DFT results

SevenNet-0 (machine-learned potential) gives MgO4SiZn (Imma) a volume of 10.1 Å3/atom.

PET-OMAD-S (machine-learned potential) gives Ba3Mg3Cu2Au (P-6) a volume of 27.6 Å3/atom.

Stillinger-Weber (force field) predicts that Cd3HgS4 (Amm2) has a volume of 27.3 Å3/atom.

hybrid DFT (HSE06) gives H4NiSr2 (I4/mmm) a volume of 14.4 Å3/atom.